First-principles data

Within LDA, Hf2S5Se3Ti2 in P1 (remark: doubtful: it includes the strain energy of another functional's geometry) is found to have a ΔH_mix relative to HfTiS4 (C2/c) and HfTiSe4 (C2/c) of 2.442 meV atom⁻¹.
Within TPSS, Hf2S3Se5Ti2 in P1 (remark: doubtful: it includes the strain energy of another functional's geometry) is found to have a ΔH_mix relative to HfTiS4 (C2/c) and HfTiSe4 (C2/c) of 1.900 meV atom⁻¹.